Within r²SCAN, NZr [Fm-3m, No. 225] (under (001)[100] shear, all other stress components relaxed) is found to have a minimum Zr–N distance at maximum stress among atoms that are neighbors in the unstrained crystal of 2.24 angstrom and a maximum Zr–N bond length at peak stress (bonds as defined in the unstrained crystal) of 2.53 angstrom.